DFT results

cubic magnesium monoxide (Fm3̄m, cubic), magnesium vacancy paired with scandium on the magnesium site, charge +1, spin 1, about C2v symmetry, nucleus: Mg with 6 O at 2.00 to 2.23 Å, 2.23 Å from the atom with the most spin, mean of 2 alike; HSE06 (remark: HSE06, which gave the structure, may spread the hole too far; the isotropic part lacks core polarization); isotropic hyperfine constant a(²⁵Mg): 2.82 MHz; b(²⁵Mg) = (A∥ − a)/2: -0.40 MHz
bixbyite In2O3 (Ia-3), Hf on In's site next to Mg on In's site, charge +1, spin 1/2, on the In site with 6 O at a mean 2.18 Å and the In site with 6 O at a mean 2.19 Å, about C1 symmetry, nucleus: Mg with 6 O at 2.12 to 2.20 Å, part of the defect, 2.18 Å from the atom with the most spin; DD-PBE0 on HSE06 geometries (remark: the isotropic part lacks core polarization); isotropic hyperfine constant a(²⁵Mg): 1.99 MHz; b(²⁵Mg) = (A∥ − a)/2: -0.23 MHz
wurtzite aluminium nitride, scandium on the aluminum site paired with magnesium on the aluminum site, charge 0, spin 1/2, about Cs symmetry, nucleus: Mg with 4 N at 1.99 to 2.21 Å, part of the defect, 2.21 Å from the atom with the most spin; DD-PBE0 on HSE06 geometries (remark: the isotropic part lacks core polarization); isotropic hyperfine constant a(²⁵Mg): 9.27 MHz; b(²⁵Mg) = (A∥ − a)/2: -1.77 MHz
ferroelectric orthorhombic hafnium(IV) oxide, scandium on the hafnium site paired with magnesium on the hafnium site, charge 0, spin 1/2, about C1 symmetry, nucleus: Mg with 7 O at 1.98 to 2.43 Å, part of the defect, 2.43 Å from the atom with the most spin; HSE06 (remark: a lower, rearranged state exists; the electron may be partly the host's own; the isotropic part lacks core polarization); isotropic hyperfine constant a(²⁵Mg): 0.93 MHz; b(²⁵Mg) = (A∥ − a)/2: -0.24 MHz